Simulation summary

## TiSn4O10 (space group P-1)
r2SCAN meta-GGA results
energy of formation: -2.14 eV per atom

## Sc5As2Se2 (space group Cmce, #64)
r2SCAN meta-GGA results
energy of formation: -1.44 eV per atom

## Gd3SnN (space group Pm-3m, #221)
r2SCAN meta-GGA results
energy of formation: -1.14 eV per atom

## tristrontium dinitride (space group Ia-3, #206)
r2SCAN meta-GGA results
energy of formation: -0.66 eV per atom
expt.: Sr3N2 (phase not stated): formation enthalpy = -93.4 kcal/mol (298 K)

## YbIrSb (space group Pnma, #62)
r2SCAN meta-GGA results
energy of formation: -0.87 eV per atom

## ZnMn11O16 (space group C222, #21)
r2SCAN+U results
energy of formation: -2.04 eV per atom

## Cu2CdSnS4 (space group Pmn21)
r2SCAN meta-GGA results
energy of formation: -0.53 eV per atom

## Y5BeS4 (space group I4/m)
r2SCAN meta-GGA results
energy of formation: -1.85 eV per atom

## Mg3CoCr8F48 (space group P-1, #2)
r2SCAN+rVV10 results
energy of formation: -2.66 eV per atom

## Ca2YW2O8(AsO4) (space group I41/a)
HSE06 hybrid DFT results
energy of formation: -2.61 eV per atom

## Mg2HgCdTe4 (space group I-42m, #121)
r2SCAN+rVV10 results
energy of formation: -0.68 eV per atom

## Sc3Ir2Cu (space group Cmmm, #65)
r2SCAN meta-GGA results
energy of formation: -0.85 eV per atom